Calculated properties

We ran DFT (r2SCAN) on the S_O–C_O complex in monoclinic HfO2 [P21/c] (charge -2, at a 4-fold site of O and a 3-fold site of O, C1 symmetry, atom: the defect's C, with 4 Hf and 1 O as neighbours) and found that its on-site force constant (stiffest axis, with all other atoms held) is 29.9 eV/Å², its on-site force constant (middle axis, with all other atoms held) is 20.2 eV/Å² and its on-site force constant (softest axis, with all other atoms held) is 17.8 eV/Å².

When a C_i center in c-Si (charge +1, C2v symmetry, atom: the defect's C, with 3 Si as neighbours) is calculated with DFT (r2SCAN), the on-site force constant (stiffest axis, with all other atoms held) is 26.6 eV/Å², the on-site force constant (middle axis, with all other atoms held) is 25.6 eV/Å² and the on-site force constant (softest axis, with all other atoms held) is 3.83 eV/Å².

We ran DFT (r2SCAN) on Hf on Si's site next to Mg on Si's site in beta-Si3N4 [P63/m] (charge -2, C1 but nearly Cs symmetry, atom: the defect's Mg, with 4 N as neighbours) and found that its on-site force constant (stiffest axis, with all other atoms held) is 24.5 eV/Å², its on-site force constant (middle axis, with all other atoms held) is 19.8 eV/Å² and its on-site force constant (softest axis, with all other atoms held) is 13.5 eV/Å².

We ran DFT (r2SCAN) on the N_i–C_i complex in 4H-SiC (4H polytype, charge -1, C1 symmetry, atom: the defect's C, with 2 C and 2 Si as neighbours) and found that its on-site force constant (stiffest axis, with all other atoms held) is 55.9 eV/Å², its on-site force constant (middle axis, with all other atoms held) is 28.2 eV/Å² and its on-site force constant (softest axis, with all other atoms held) is 14.0 eV/Å².

We ran DFT (r2SCAN) on the F_O–C_Si complex in low quartz (SiO2) (charge +1, C1 symmetry, atom: the defect's C, with 3 O as neighbours) and found that its on-site force constant (stiffest axis, with all other atoms held) is 76.2 eV/Å², its on-site force constant (middle axis, with all other atoms held) is 72.8 eV/Å² and its on-site force constant (softest axis, with all other atoms held) is 20.3 eV/Å².

When the N_O–Ge_In complex in bixbyite In2O3 [Ia-3] (charge 0, C1 symmetry, atom: the defect's N, with 1 Ge, 3 In and 1 O as neighbours) is calculated with DFT (r2SCAN), the on-site force constant (stiffest axis, with all other atoms held) is 22.7 eV/Å², the on-site force constant (middle axis, with all other atoms held) is 14.5 eV/Å² and the on-site force constant (softest axis, with all other atoms held) is 12.7 eV/Å².

We ran DFT (r2SCAN) on the Hf_Al–C_O complex in sapphire (Al2O3) (charge +1, C1 symmetry, atom: the defect's C, with 1 O, 3 Al and 1 Hf as neighbours) and found that its on-site force constant (stiffest axis, with all other atoms held) is 30.9 eV/Å², its on-site force constant (middle axis, with all other atoms held) is 23.9 eV/Å² and its on-site force constant (softest axis, with all other atoms held) is 13.4 eV/Å².

When the C_O–C_O complex in ordered Hf0.5Zr0.5O2 [Pc] (polar orthorhombic phase, Hf and Zr in alternate (001) planes, charge -2, at a 4-fold site of O and a 3-fold site of O, C1 symmetry, atom: the other of the defect's two C, with 1 C, 3 Zr, 1 Hf and 1 O as neighbours) is calculated with DFT (r2SCAN), the on-site force constant (stiffest axis, with all other atoms held) is 29.3 eV/Å², the on-site force constant (middle axis, with all other atoms held) is 20.4 eV/Å² and the on-site force constant (softest axis, with all other atoms held) is 8.65 eV/Å².